BeSe7Zn6 [R3m, no. 160]
functional: PBEsol
elastic constant C13: 39.43 GPa
elastic constant C33: 126.0 GPa
elastic constant C44: 26.87 GPa
Poisson's ratio (Hill average): 0.302
longitudinal speed of sound in a polycrystal: 4.525 km/s
transverse speed of sound in a polycrystal: 2.411 km/s